First-principles data

Compound & Case & Theory & Remark & Shift of the top interface's electron barrier from the unmodified interface's [eV] \\
\hline
shorted parallel-plate capacitor made of (0001)-oriented WZ Al$_{0.67}$Sc$_{0.33}$N and (111)-oriented, titanium-terminated TiN electrodes & N = 8 cation planes, zigzag-chain ordered alloy, rock-salt TiN electrodes strained to the film, abrupt, single domain, Pt monolayer in place of the first-plane electrode metal at the top interface, polarization pointing away from the bottom interface & TASK on r2SCAN+rVV10 geometries & not checked against measurements; the electrode is strained by up to 5.6%; an electrode reconstructed & 0.68 \\
orthorhombic (Pca2_1) Hf$_{0.5}$Zr$_{0.5}$O$_2$(111) ferroelectric capacitor with Ru(0001) electrodes at zero bias & film of 6 cation layers, cation-ordered alloy, lattice-matched hcp Ru, sharp interfaces and one domain, cubic fluorite as the P = 0 reference, first metal plane of the top electrode made of Pt, P down, away from the top interface & RPBE on r2SCAN+rVV10 geometries & not checked against measurements & 0.47 \\